α-cristobalite SiO₂(101) with 4.9 Q³ silanols/nm², surface O atom (bonded to Si, and to Mo of the adsorbate; 0.3 Å below the adsorbate-free surface's top heavy atom) beside the adsorbed product of the step O-MoCl3(OH)* + H2O → O-MoCl2(OH)2* + HCl (earlier: MoCl5 binds at O-H and loses Cl as HCl, then H2O replaces the grafted group's Cl with OH, releasing HCl), coverage 0.61 × 10¹⁴ cm⁻² by r2SCAN+rVV10 (remark: the product may have lower forms) → O–Si bond length 1.65 Å, substrate–adsorbate bond distance d(O–Mo) 1.81 Å